rVV10 predicts that a sheet of r-BN (1 layer) has a VBM depth below vacuum of 5.85 eV.
PBE predicts that a wurtzite CuCl(11-20) slab (space group P6_3mc) (3.8 Å film) has a VBM depth below vacuum of 4.83 eV.
PBE+D3(BJ) predicts that a Mg2Ge3O8(100) slab (space group C2/m) (9.7 Å film) has a VBM depth below vacuum of 5.46 eV.
LDA predicts that a rock-salt PbS(001) slab (space group Fm-3m) (8.8 Å film) has a VBM depth below vacuum of 4.58 eV. In the lab, PbS (Fm-3m) shows an ionisation energy of 5 eV (photoemission threshold).
revPBE gives a (100) film of ZrO2 (about 10 Å thick) a VBM depth below vacuum of 7.01 eV.
PBEsol predicts that the (001) surface of rock-salt CsBr (space group Fm-3m) (7.2 Å film) has a VBM depth below vacuum of 5.66 eV. In experiments on CsBr (Pm-3m), the ionisation energy is 7.29 eV (photoelectric threshold).
PBEsol gives a sheet of ordered PbI1.75Br0.25 a VBM depth below vacuum of 6.27 eV.
LDA gives a sheet of Cd3HgCl5Br3 (space group Cm) (2 layers) (remark: doubtful) a VBM depth below vacuum of 7.67 eV.
PW91 gives a sheet of ordered InTe0.5Se0.5 (space group R3m) (2 layers) (remark: doubtful) a VBM depth below vacuum of 5.13 eV.
HSE06@PBE gives a θ-Al2O3(100) slab (space group C2/m) (17.2 Å film) a VBM depth below vacuum of 8.19 eV.
r2SCAN gives a Si4C(11-20) slab (space group R3m) (3.5 Å film) a VBM depth below vacuum of 5.22 eV.
PBE predicts that the (100) surface of InAl2P3 (space group Imm2) (8.0 Å film) has a VBM depth below vacuum of 5.62 eV.
rev-vdW-DF2 predicts that a sheet of β-PbO (space group Pbcm) (1 layer) has a VBM depth below vacuum of 4.79 eV.
HSE06@PBE gives the (0001) surface of alpha-Ga2O3 (space group R-3c) (6.7 Å film) a VBM depth below vacuum of 8.51 eV.
HSE06 predicts that a (11-20) film of ordered In0.5Al0.5N (about 8 Å thick (on the ordered crystal's own axes), with Y for the outermost In) has a VBM depth below vacuum of 4.25 eV.
PBEsol gives a zinc-blende BP(110) slab (space group F-43m) (6.4 Å film) a VBM depth below vacuum of 5.75 eV.
PBEsol+D3(BJ) gives the (100) surface of GeSiO4 (space group Cmmm) (12.3 Å film) a VBM depth below vacuum of 8.03 eV.
PBEsol+D3(BJ) predicts that a wurtzite CdTe(11-20) slab (space group P6_3mc) (11.6 Å film) has a VBM depth below vacuum of 5.36 eV. In experiments on CdTe (phase not stated), the ionisation energy is 5.78 eV (p-type, quoted as hole affinity).
PBE predicts that a TlGaTe2(101) slab (space group I4/mcm) (5.3 Å film) has a VBM depth below vacuum of 4.69 eV.
PBEsol predicts that the (11-20) surface of Cd5S3SeTe (space group R3m) (4.2 Å film) has a VBM depth below vacuum of 5.77 eV.
LDA predicts that a sheet of HfZrSe4 (space group C2/m) (2 layers) has a VBM depth below vacuum of 5.69 eV.
HSE06 predicts that an ordered Ge0.75Si0.25(11-20) slab (space group P3m1) (8.0 Å film, hydrogen-capped) has a VBM depth below vacuum of 5.13 eV.
PBE predicts that a sheet of Sb2SeS2 (remark: doubtful) has a VBM depth below vacuum of 5.27 eV.
PBE gives a zinc-blende GaSb(110) slab (8.8 Å film) a VBM depth below vacuum of 4.56 eV. Experimentally, it has an ionisation energy of 4.76 eV (single crystal, (110) face, photoelectric threshold).